First-principles data

Li2SrIrF8 (P-1) / r2SCAN / formation energy per atom: -2.78 eV per atom
C10H12CdN10O4S2 (P2_1/c) / r²SCAN+rVV10 / formation energy per atom: -0.20 eV per atom
Y6PdAu5 (Cmmm) / r2SCAN / real part of the dielectric function at 633 nm: -3.5 / imaginary part of the dielectric function at 633 nm: 4.8
Zr5FeSb2 (I4/mcm) / r2SCAN / Sb 5p electron count per atom (filled states): 3.7 / centre of gravity of the occupied Sb 5p states with respect to the Fermi energy: -3.61 eV
La2Zr3Ge4 (P2_1/c) / r2SCAN / mean Bader effective charge QB of La: 1.33 e / mean Bader effective charge QB of Zr: 1.27 e / mean Bader effective charge QB of Ge: -1.62 e
Sc4CoCu2Zn (R-3m) / r2SCAN / intraband plasma frequency: 3.99 eV / rms electron group velocity at EF: 4.05 ×10⁵ m/s / ρλ: 13.8 ×10⁻¹⁶ Ω m² / minimum plasma frequency: 3.88 eV / highest plasma frequency ωp in any direction: 4.05 eV / ρλ along the most favorable axis: 13.4 ×10⁻¹⁶ Ω m²
Y4MgIn2 (R-3m) / r2SCAN / orbital-resolved DOS at EF for Y 4d (eV⁻¹ per Y atom): 0.74 / orbital-resolved DOS at EF for In 5s (eV⁻¹ per In atom): 0.005 / orbital-resolved DOS at EF for In 5p (eV⁻¹ per In atom): 0.059
CaBi3S6 (P21/m) / r²SCAN+rVV10 / single-crystal elastic constant C46: 6.2 GPa